First-principles data

With r2SCAN+DMFT at 600 K with no U on the anions, paramagnetic, we obtain for Ti4O5 in I4/m a lowest plasmon energy (DMFT, best-conducting or mean polarization) of 3.37 eV.